- SnPdLa (Pnma): r2SCAN volume per atom 25 Å^3/atom